formula  symmetry  system  method  remark  result
product complex of the gas-phase protolysis Ru(Me-amd)2(CO)2 + HI → Ru(Me-amd)I(CO)2 + HMe-amd  -  singlet; HMe-amd: N,N'-dimethylacetamidine, Me-amd: N,N'-dimethylacetamidinate  PW6B95-D3(BJ)//ωB97X-D3(BJ)  not checked against measurements  relative enthalpy at 298 K (vs. separated reactants) -154.5 kJ mol⁻¹
low-cristobalite SiO₂(101) (single-silanol coverage: 4.9 nm⁻²)  -  band of the O-H stretch of weakly hydrogen-bonded OH bonded to Si (the lower in wavenumber of 2 such; one mode per cell) at the reacting site before the step O-H* + Ir(EtCp)(cod) → O-Ir(cod)* + EtCpH (cod = 1,5-cyclooctadiene), 1.6 nm² supercell  r2SCAN+rVV10  such values missed their lab check in r2SCAN+rVV10; rough for a hydrogen-bonded group  0→1 transition wavenumber (Morse oscillator estimate) 3500 cm-1
cubic Sc2O3  Ia-3  vacancy of Sc, on the Sc site with 6 O neighbours at a mean 2.12 Å, net spin 1 μB at charge -2 and 0 μB at charge -3  HISS  one charge is never the lowest (negative U); such barriers missed their lab check, and real ones can be far lower  height of the crossing point above the initial-state minimum in the configuration coordinate diagram, electron capture at q = -2 1.68 eV; Marcus barrier for electron capture in charge state -2 1.62 eV; ΔEb for h⁺ capture (Marcus), initial charge state -3 0.07 eV
4H-SiC  P6₃mc  Si-site Mg complexed with C-site P (MgSi–PC), on the quasi-cubic site of C and the quasi-cubic site of Si, net spin 3 μB at charge +2 and 2 μB at charge +1  DD-r2SCAN  the spin is unsure; such values missed their lab check  Franck–Condon shift dFC in charge state +2, from the geometry of charge state +1 0.38 eV; Huang–Rhys S of the final charge state +2 after a vertical transition at the geometry of charge state +1 6.1; effective phonon energy ħΩ in charge state +2, along the +2/+1 configuration coordinate 54 meV; Franck–Condon shift dFC in charge state +1, from the geometry of charge state +2 0.42 eV; Huang–Rhys S of the final charge state +1 after a vertical transition at the geometry of charge state +2 6.4; effective phonon energy ħΩ in charge state +1, along the +2/+1 configuration coordinate 59 meV
clean In₀.₅Ga₀.₅As(110) surface after uptake of 8.2 Cl atoms/nm²  -  surface unit cell of 1.46 nm²  RPBE//r2SCAN+rVV10  a rebuilt layer, which a real surface needn't reach; r2SCAN+rVV10 missed its lab check on level shifts; the alloy is an ordered stand-in  vacuum potential energy step change from the unmodified surface, relative to the deep-slab potential 1.21 eV
h-BN  P6₃/mmc  B-on-N antisite complexed with B-site Si (BN–SiB), at the measured lattice, charge +1, atom: Si with 3 N at 1.70 to 1.92 Å and 1 B at 1.85 Å, part of the defect  DFT-r2SCAN  -  ground-state Bader charge of Si 2.78 e
one H atom on free-standing monolayer h-BN with a Stone–Wales defect  -  the relaxed defect's two sides differ, and one is called the upper, at its deepest site  rev-vdW-DF2 on r2SCAN+rVV10 geometries  bonds of the sheet break open; new bonds form within the sheet; the atom heals the defect  total magnetization 1 μ_B
amorphous In-Ga-O with In:Ga = 1:5  -  Ga atom (bonded to 4 O; 3.90 Å from the defect) at an O vacancy (charge 0; the missing O was bonded to 2 In and 2 Ga; nearest metals Ga at 1.0 Å, Ga at 2.2 Å, In at 2.2 Å, In at 2.8 Å and Ga at 3.2 Å)  DFT-r2SCAN  not checked against measurements; a learned potential made the glass; with the core hole its sign may differ  Ga 1s binding energy shift in the initial-state approximation, relative to the Ga mean in the pristine film -0.23 eV; defect-induced initial-state shift in the Ga 1s binding energy of the same atom -0.12 eV
Zr(OH)₄(H₂O)₂ + C₅H₂F₆O₂ = Zr(C₅HF₆O₂)(OH)₃(H₂O) + 2 H₂O (aqueous)  -  ligand, in any protonation state: hexafluoroacetylacetonate  LC-ωPBE-D3(BJ)/SMD//B3LYP-D4 with no outer waters  not checked against measurements, and ωB97M-V/SMD's mean absolute error on binding constants is 9.3 log units  log10(Keq) at T = 25 °C 11.1
Ge(111), with one H on each top Ge atom  -  etch step (*Ge)Si(OH)3 + HF(g) → *GeH + SiF(OH)3(g) (HF breaking the last Si-Ge back bond), 1.25 nm² cell  transition-state theory on r2SCAN+rVV10  this method missed its lab check on barriers  common logarithm of the rate in s⁻¹ per empty site for crossing the barrier from the gas at 1 Torr and 25 °C -13.6; common logarithm of the rate in s⁻¹ per empty site for crossing the barrier from the gas at 1 Torr and 250 °C -7.0; common logarithm of the rate in s⁻¹ per empty site for crossing the barrier from the gas at 1 Torr and 600 °C -3.4; log10(k/s⁻¹) for barrier crossing from the adsorbed state at 25 °C -11.4; log10(k/s⁻¹) for barrier crossing from the adsorbed state at 250 °C -1.3; log10(k/s⁻¹) for barrier crossing from the adsorbed state at 600 °C 4.1
reaction AlH3(N(CH3)3)* → AlH3* + N(CH3)3* on Al/Cu-terminated η2-CuAl(001) (axes b < c < a)  -  -  rev-vdW-DF2  the saddle has no imaginary mode on a rigid slab  r(Al···N) of the scissile bond in the transition structure 3.40 Å; net Bader charge of the adsorbate at the transition state -0.52 e; ΔE_ZPE‡ for the forward reaction -0.13 eV
β-Ga₂O₃  -  Ga-site Hf complexed with Ga-site Mg (HfGa–MgGa), charge +1, spin 1/2, on the Ga site with 6 O at a mean 2.00 Å and the Ga site with 6 O at a mean 2.00 Å, about C1 symmetry, nucleus: Ga with 6 O at 1.93 to 2.09 Å, 2.09 Å from the atom with the most spin  DFT-HSE06  the isotropic part lacks core polarization  ⁶⁹Ga A-tensor eigenvalue of least magnitude -40.7 MHz; intermediate-magnitude principal value of the ⁶⁹Ga hyperfine tensor -41.3 MHz; ⁶⁹Ga principal hyperfine coupling constant (largest in magnitude) -42.1 MHz
bare Rh(111)  -  ordered monolayer of the alkyne C14H26 (R-C≡CH → RCC* + ½ H2, R = dodecyl), 4.02 molecules per nm², 1 per cell  rev-vdW-DF2  not checked against measurements  grafting energy per molecule from the vapour onto the ungrafted surface (favourable when negative) -3.01 eV; SAM formation energy per area vs the unfunctionalized surface and gas-phase precursor (favorable when negative) -12.1 eV/nm²; bare-surface work function Φ0 5.47 eV
MgO  Fm-3m  Na on Mg's site next to Ti on Mg's site, charge -1, spin 1, about C2v symmetry, nucleus: Na with 6 O at 2.21 to 2.23 Å, part of the defect, 2.96 Å from the atom with the most spin  DFT-HSE06  the isotropic part lacks core polarization  isotropic hyperfine constant A_iso of ²³Na -0.03 MHz; ²³Na dipolar hyperfine coupling T (A∥ = a_iso + 2T) 0.77 MHz
the first transition state in the aqueous cleavage of the Si-O bond of Si-OH at a bridgehead of the cage Si(OSiH2O)3SiH (a cluster model of SiO2) by H3PO4  -  3 further explicit waters, etchant at 1 mol/L, associative path; at this point: Si-O forms  ωB97M-V/SMD//B3LYP-D4  -  bond order (Wiberg) of the Si–O linkage to the departing fragment 0.74; IAO charge on the central Si atom 1.89 e; charge of the departing O atom in the intrinsic atomic orbital basis -0.86 e; WBI of the forming Si–O bond 0.23
HfO2  Pca21  interstitial Fe  DFT-HSE06  a lower state may be missing; this method missed its lab check on levels  zero-phonon line energy E_ZPL for capture of a hole by the defect with charge +1 3.21 eV; Franck–Condon shift for hole capture at charge +1 0.99 eV; average phonon energy ⟨ħω⟩ for hole trapping at a defect of charge +1 61 meV; Huang–Rhys factor (lower bound) for hole capture in the +1 charge state 16.1; classical barrier ΔEb for non-radiative hole capture in the +1 charge state 1.24 eV; Eem (radiative h⁺ capture, initial charge +1) 2.22 eV
cassiterite (SnO₂)  -  Sn-site Zn (ZnSn), charge +2, spin 2, about C2v symmetry, nucleus: Sn with 6 O at 2.00 to 2.16 Å, 2.16 Å from the atom with the most spin, mean of 2 alike  DD-PBE0 on HSE06 geometries  a lower, rearranged state exists  net unpaired spin inside the atomic Voronoi polyhedron -0.006 electrons
Pt₂Al₃  P-3m1  interstitial O complexed with a missing Al atom (Oᵢ–v_Al), V_Al at Wyckoff 2d  DFT-PBEsol  not checked against measurements; a lower pair with a displaced host atom isn't counted; only metastable, as the same atoms are lower as a pair  E_f − E_f,min for O sites, Pt-rich limit bounded by zero native defect formation energy 1.21 eV; E_f − E_f,min for O sites, Al-rich limit bounded by zero native defect formation energy 4.35 eV; formation energy relative to the most stable O site, at the midpoint of the chemical potential range 2.47 eV
wurtzite-phase ZnO(10-10) after fluorination, at 11.9 F per nm²  -  etch step *ZnF + HF(g) → *ZnF-F + H (on 1 O), where F is shared with Zn and Zn (HF splitting its H-F bond), r(Zn–O) 1.88, 1.93 and 1.99 Å, r(Zn–F) 2.05 Å in the initial state, 1.34 nm² cell  r2SCAN+rVV10  the saddle covers only a later part of the step; the surface is metastable, as it has a lower form  Zn-F distance at the transition state (a bond that the reaction forms) 2.29 Å; scissile F–H bond length in the transition structure 1.63 Å
Pt  Fm$\bar{3}$m, cubic  I$_{i}$ migration, I displaces a lattice Pt atom and takes its site en route, I2 pressure of 1 bar, dilute-solution approximation, compound formation neglected  r2SCAN+rVV10 + harmonic transition-state theory on rescaled r2SCAN geometries and vibrations  not checked against measurements; run without spin, though r2SCAN would give the crystal moments; the small cell strains the interstitial, raising its energy; the small cell strains the saddle, raising its energy; one saddle of the network is mostly a move of host atoms, with an assumed prefactor  log₁₀ of the permeability Φ (atoms m⁻¹ s⁻¹) at 100 °C -90.2; log₁₀ of the permeability Φ (atoms m⁻¹ s⁻¹) at 400 °C -41.8; log₁₀ of the permeability Φ (atoms m⁻¹ s⁻¹) at 800 °C -19.4
an O vacancy near the interface of Hf0.5Zr0.5O2/SiO2 on Si(001)  -  4.6 Å into the amorphous Hf0.5Zr0.5O2 from interface 2, the first interface of SiO2 with Hf0.5Zr0.5O2, at a site bonded to 2 Hf + 1 Zr  DFT-HSE06  one site in one model; shallow levels aren't counted; a lower structure may be missing  thermodynamically stable charge state across the entire band gap of Si 2 e
In and La co-doped wurtzite AlN (4.17% and 4.17% of cation sites, respectively)  -  zero stress, one Al₄₄In₂La₂N₄₈ SQS supercell, best unconstrained minimum-energy path found for switching 48 f.u.  HSE06 on r2SCAN+rVV10 geometries  -  computed band gap (at the transition state) 4.25 eV
beta-Si₃N₄  P6₃/m  Si-site P complexed with a missing N atom (PSi–VN), 3-fold Si-coordinated N site, mean distance 1.74 Å, total magnetic moment 1 μB for q = -1 and 0 μB for q = -2  DFT-r2SCAN  one charge is never the lowest (negative U); the carrier changes its orbital on the way; such barriers missed their lab check, and real ones can be far lower  height of the crossing point above the initial-state minimum in the configuration coordinate diagram, electron capture at q = -1 0.00 eV; Marcus barrier for electron capture in charge state -1 0.00 eV
initially bare anatase TiO₂(001) surface at an adsorbed HBr coverage of 1.6 nm⁻²  -  removal of one surface atom as H2O(g), surface unit cell of 1.28 nm²  HSE06//r2SCAN+rVV10  not checked against measurements; a rebuilt layer, which a real surface needn't reach; an upper bound; the starting surface has a lower form  ΔE_removal at the most favorable site found, with any ligands drawn from the surface 1.54 eV